First-principles data

Formula & Symmetry & Case & Method & Iridium isomer shift referenced to metallic iridium [mm/s] \\
\hline
ZrIr2In7 & I4/mmm & 193Ir Mössbauer spectrum & r2SCAN & -0.21 \\